Computed values

Compound	Case	Theory	Remark	Gain in potential energy (at 105.8 fs) [eV]	Gain in potential energy (at 147.7 fs) [eV]	Gain in potential energy (at 314.3 fs) [eV]
clean m-HfO₂(1̄11)	one impact of a neutral 50 eV Ar atom, impact at θ_i = 55°, aimed 1.49 Å off O lying 0.6 Å below the top and 0.70 Å off Hf lying 0.9 Å below the top, slab held at 0 K, depths counted downward from the highest host atom, negative above it	r²SCAN molecular dynamics	one trajectory, not a mean	19.47	17.22	13.08